r2SCAN+rVV10 predicts that tetragonal AcBiTe4 (P4/nmm) has a solar absorptance αs (flat surface) of 37 %, a quasi-static Q_LSPR (−ε1/ε2) at 633 nm of 0.47 and an optical reflectance for 633 nm light of 60 %. r2SCAN predicts that orthorhombic AgHgGaSe3 (C222_1) has a magnetization M of 0.00 μ_B/atom. HSE06+D3 gives rhombohedral tin thiohypodiphosphate (R-3) a calculated band gap of 2.02 eV. HSE06 gives monoclinic CsHfIO6 (P2/c) a calculated min. direct gap of 2.75 eV. r2SCAN+rVV10 predicts that monoclinic Tl2Ge2Te3 (C2) (remark: without LO-TO splitting) has a highest optical phonon frequency at Γ of 175 cm-1. HSE06 predicts that rhombohedral Ho4O5Cl2 (R-3m) (remark: 4f levels left out) has a calculated min. direct gap of 6.37 eV. r2SCAN gives tetragonal SmBiV2O8 (I-4m2) an ion-clamped dielectric constant of 4.60, a lowest optical phonon frequency of 55 cm-1, a wavenumber of the highest vibrational mode at the Brillouin zone center with TO–LO splitting of 946 cm-1 and a Reststrahlen band width (Re ε < 0) within 770–1250 cm⁻¹ of 114 cm-1. HSE06 gives monoclinic LiYO2 (remark: without LO-TO splitting) a highest optical phonon frequency at Γ of 641 cm-1. r2SCAN, of the electrons alone, at long wavelengths gives orthorhombic K2CuBi (Cmcm) a refractive index anisotropy (Δn) of 0.517 and a refractive index n of 2.645. PBEsol gives BeSi2As2 (I41/amd) a PBEsol (∂P/∂T)_V at 300 K of 0.95 MPa/K. r2SCAN predicts that tetragonal vanadium disilicide (I4/mmm) has an ω_max(Γ) without LO-TO splitting of 410 cm-1, a lowest optical phonon frequency of 305 cm-1 and a phonon ω_rms of 281 cm-1. a learned potential, quasi-harmonic to first order, on a structure that the potential relaxed and DFT didn't predicts that orthorhombic TbTeBr (Pnma) has an αL (directional avg., 300 K, ML potential) of 14.7 ppm/K, a MLIP-predicted mode-averaged Gruneisen parameter at T = 300 K of 1.89, a thermal pressure coefficient at 300 K from a machine-learning potential of 2.85 MPa/K, an αa(300 K) from a machine-learned interatomic potential of 20.5 ppm/K, a coefficient of thermal expansion in the b direction at 300 K calculated with a machine learning interatomic potential of 6.4 ppm/K and a thermal expansion coefficient along the c axis at 300 K from a machine-learned potential of 17.1 ppm/K.